Calculated properties

Task: estimate the PET-OMat-S (machine-learned potential) result for AlPt₂Ti in P4/mmm, tetragonal (remark: without LO-TO splitting).
Answer: highest zone-center phonon 326 cm-1